Computed values

Formula  Space group  Functional  Heat of formation [eV/atom]
CaSn3Se4  Pm  r2SCAN+rVV10  -0.90
Ba$_3$VS$_5$  Pnma  r2SCAN+rVV10  -2.04
Rb$_3$AgF$_4$  Pmn2$_1$  DFT-r2SCAN  -2.41
KLiWBr$_6$  P$\bar{3}$1c  r2SCAN+U+rVV10  -1.13
TaNbIn  I4mm  DFT-r2SCAN  0.01
Ni$_6$Cu$_5$Al  Immm  DFT-r2SCAN  -0.07
Ca2AgGa5  Cmcm  DFT-r2SCAN  -0.43
BaCa$_3$Pt  Pmn2$_1$  r2SCAN+rVV10  -0.45